Computed values

Formula	Case	Method	Remark	Result
otherwise H-covered Si(001)-(2×1) with an in-plane strain of −3.0%	reaction Cl* + H* → HCl(g) (recombinative desorption; both atoms leave one Si atom) with both atoms from the first of two neighbouring top atoms that aren't dimerised (SiH-Cl and SiH-H), slab model with a 2.22 nm² lateral cell	ωB97M-V//r2SCAN+rVV10 with a CCSD(T) cluster correction	r2SCAN+rVV10 missed its lab check on barriers	barrier height 2.89 eV; reverse activation energy from the adsorbed products 0.63 eV
amorphous Al2O3 with 7.2 OH per nm²	reaction nPrCOOH → C4H7O2* + H* (nPrCOOH = butanoic acid), 1.11 nm² cell	rev-vdW-DF2//r2SCAN+rVV10	r2SCAN+rVV10 missed its lab check on barriers; one patch of a glass that a learned potential made; the slab has a lower form	transition-state energy relative to the adsorbed state 0.01 eV; transition-state energy referenced to the reactants at infinite separation -1.39 eV
Mo(110) with 8.0 F/nm² on the terrace	etch step *MoF4 + *F → MoF5(g) (the Mo is an adatom, and takes F from the terrace), periodic surface cell, 1.12 nm² in area	r2SCAN+rVV10	not checked against measurements; a higher saddle may lie on the way	activation energy barrier 0.66 eV
F-terminated α-cristobalite SiO2(101) (4.9 F nm⁻²)	etch step (*O)3SiF + FNO(g) → (*O)2SiF2 + *ONO (FNO breaking the Si-O back bond), simulation box with 1.63 nm² in-plane area	HSE06-D3(BJ)//r2SCAN+rVV10 with a CCSD(T) cluster correction	r2SCAN+rVV10 missed its lab check on barriers; a lower path may exist	ΔE‡ relative to the adsorbed reactants 0.62 eV; ΔE‡ measured from the separated reactants 0.42 eV; Ea,rev 0.07 eV; effective activation energy Ea,eff (greatest rise from any state to any later state) 0.74 eV
β-Si3N4(0001) with 6.0 Si-H/nm² and 6.0 NH/nm²	reaction Si-H* + HfCl4 → Si-Cl* + HfHCl3, 1.50 nm² of surface per supercell	ωB97M-V//r2SCAN+rVV10	r2SCAN+rVV10 missed its lab check on barriers	transition-state energy relative to the adsorbed state 1.61 eV; transition-state energy referenced to the reactants at infinite separation 0.87 eV
clean 2×1-reconstructed Si(001) surface with one C impurity just beneath the reaction site	reaction GeH4(g) → GeH3* + H* (dissociative adsorption) at the two atoms of one dimer (bare Si and bare Si), slab model with a 2.36 nm² lateral cell	rev-vdW-DF2//r2SCAN+rVV10	r2SCAN+rVV10 missed its lab check on barriers; a barrierless path may exist	forward reaction barrier from the adsorbed state 0.29 eV; apparent barrier referenced to separated reactants -0.11 eV; Ea,rev 2.22 eV; ΔE‡_overall, largest rise from any state to a subsequent one 0.29 eV
bare m-ZrO2(-111) surface	ligand transfer O* + SOCl2 → O-SOCl* + Cl*, which hands Cl to a top Zr atom (originally bonded to 6 O), periodic surface cell, 1.33 nm² in area	RPBE//r2SCAN+rVV10	not checked against measurements; the ligand ends on another atom	intrinsic barrier from the adsorbed state 0.10 eV; energy of the TS referenced to the separated reactants 0.28 eV; reverse reaction barrier 1.50 eV; max_(i<j) (Ej − Ei) along the reaction path 0.28 eV
pristine Pt(111)	reaction Mo(C6H6)2 → C12H11Mo* + H* (by C-H scission), 1.07 nm² of surface per supercell	rev-vdW-DF2//r2SCAN+rVV10	r2SCAN+rVV10 missed its lab check on barriers; crowded by its periodic images; its electronic state is in doubt; the adsorbed molecule has a nearly broken bond	transition-state energy relative to the adsorbed state 1.31 eV
AlN(0001) with 0.75 ML NH2 and 0.25 ML NH3 on the top-layer Al sites	etch step *Al + *NH2 + HF(g) + HF(g) → *Al-F + HF(g) + NH3(g) (HF turning NH2 into NH3, with a second HF as the proton's relay), simulation box with 1.00 nm² in-plane area	HSE06-D3(BJ)//r2SCAN+rVV10	not checked against measurements; a higher saddle may lie on the way; the polar slab has an unscreened field; the saddle covers only a later part of the step	activation energy relative to the start of the reaction path 1.77 eV; ΔE‡ measured from the separated reactants 0.20 eV
clean Y2O3(111) surface of the bixbyite phase	ligand transfer O* + Hacac → O-H* + acac*, which hands acac to a top Y atom (originally bonded to 5 O), periodic surface cell, 1.94 nm² in area	HSE06-D3(BJ)//r2SCAN+rVV10	not checked against measurements; a lower path may exist	intrinsic barrier from the adsorbed state 0.15 eV; energy of the TS referenced to the separated reactants -1.49 eV; reverse reaction barrier 1.16 eV
amorphous Ta2O5 with 4.7 OH per 100 Å² of surface	reaction O-H* + MoO2Cl2 → O-MoOCl2(OH)*, 1.27 nm² of surface per supercell	r2SCAN+rVV10	this method missed its lab check on barriers; a lower path may exist; a proton moves first, over the path's highest saddle; includes a surface proton's move; one patch of a glass that a learned potential made; other bonds change too; the slab has a lower form	transition-state energy relative to the adsorbed state 0.13 eV
bare InAs(110)	reaction N (adatom) + As (top layer) → N (top layer) + As (adatom) (an adatom's exchange into the top layer), slab model with a 1.57 nm² lateral cell	HSE06-D3(BJ)//r2SCAN+rVV10	not checked against measurements	forward barrier from an intermediate state 1.14 eV; Eb,rev from an intermediate state 1.18 eV
Co native oxide surface model: wurtzite CoO(0001), 5.7 OH/nm², all bridging	reaction O-H* + hexyne → O-(hexyne·H)* (hexyne = 3-hexyne), 1.40 nm² of surface per supercell	rev-vdW-DF2//r2SCAN+rVV10	r2SCAN+rVV10 missed its lab check on barriers; a lower path may exist; this method nearly closes the oxide's gap	transition-state energy relative to the adsorbed state 0.29 eV; transition-state energy referenced to the reactants at infinite separation -0.25 eV
pristine Ru(0001)	reaction BuSH → C4H9S* + H* (by C-H scission; BuSH = butanethiol), 1.01 nm² of surface per supercell	RPBE//r2SCAN+rVV10	r2SCAN+rVV10 missed its lab check on barriers	transition-state energy relative to the adsorbed state 0.72 eV; transition-state energy referenced to the reactants at infinite separation 0.32 eV
pristine Cu(111)	reaction SiMe3(NHSiMe3) → SiMe3* + NHSiMe3* (SiMe3(NHSiMe3) = hexamethyldisilazane), 0.88 nm² of surface per supercell	r2SCAN+rVV10	this method missed its lab check on barriers; crowded by its periodic images	transition-state energy relative to the adsorbed state 1.54 eV; transition-state energy referenced to the reactants at infinite separation 0.72 eV
adsorbate-free Ge(100) reconstructed p(2×2) with buckled dimers	reaction MoO2Cl2 → MoO2Cl* + Cl* (dissociative adsorption), slab model with a 1.28 nm² lateral cell	r2SCAN+rVV10	this method missed its lab check on barriers	forward reaction barrier from the adsorbed state 0.15 eV; apparent barrier referenced to separated reactants -1.38 eV; Ea,rev 0.52 eV